compound & case & theory & remark & segregation energy from its most stable site in bulk Ru (negative if bound) [eV] \\
\hline
interstitial O at the asymmetric 53° grain boundary (12 -10 -2 3)/(-4 -6 10 13) in hcp Ru & site ranked 118 of 161 from the most stable by a learned potential, 0.77 solute atoms per nm² & r2SCAN meta-GGA & not checked against measurements & -0.37 \\